Calculated properties

Formula & Symmetry & System & Method & EA [eV] \\
\hline
MgSn2As2 & R-3m & (11-20) surface, 4.0 Å film & r2SCAN & 4.49 \\
HfGeO4 & P-42_1m & (100) surface plane, film 11.6 angstroms in thickness & HISS & 3.48 \\
β-CdAg2I4 & I-42m & (101) surface plane, film 5.7 angstroms in thickness & r2SCAN & 3.29 \\
V2HfO6 & C2/m & (110) surface plane, film 12.9 angstroms in thickness & PBEsol & 4.57 \\
HgAg2GeSSe3 & Cm & (010) surface plane, film 8.3 angstroms in thickness & MS-B86bl & 4.24 \\
Au2RbPSe4 & I222 & (100) surface plane, film 12.8 angstroms in thickness & r2SCAN & 3.17 \\
NaIBr2 & P6_3/mmc & (11-20) surface plane, film 11.5 angstroms in thickness & SCAN+rVV10 & 4.46 \\
InBNP & Cm & (010) surface plane, film 7.5 angstroms in thickness & r²SCAN+D3(BJ) & 3.90 \\
RhInBr6 & C2 & two-dimensional crystal, 1 monolayer & rev-vdW-DF2 & 4.86 \\
BeP2 & P21/c & (100) surface, 7.9 Å film & TASK & 3.53 \\
ZnCaPH & R-3m & (11-20) surface plane, film 9.9 angstroms in thickness & PBEsol & 3.06 \\
Sr2ZnPBi & Cmc2_1 & (100) surface plane, film 8.8 angstroms in thickness & PBEsol & 2.92 \\
BeCdSe2 & I-42d & (110) surface, 8.0 Å film & vdW-DF-cx & 3.81 \\
CaCu2GeSe4 & I-42m & (100) surface, 9.1 Å film & PBEsol & 3.96 \\
RhRb3H6 & Fm-3m & (110) surface plane, film 12.2 angstroms in thickness & HISS & 1.26 \\
ScKSe2 & P-3m1 & (11-20) surface plane, film 13.7 angstroms in thickness & r2SCAN & 2.84 \\